[PBEsol] hydroxylated α-cristobalite SiO2(101) (single silanols, 4.9 OH/nm²), band of the symmetric N-H stretch of NH2 bonded to N and Ru (one mode per cell) at the reacting site after the step O-Ru(EtCp)* + N2H4 → O-Ru(NHNH2)* + EtCpH (earlier: Ru(EtCp)(dmpd) binds at O-H and loses dmpd as Hdmpd; dmpd = 2,4-dimethylpentadienyl), 1.6 nm² supercell (remark: not checked against measurements; the product may have lower forms): infrared intensity (per cell, field normal to the surface) = 1.9 km/mol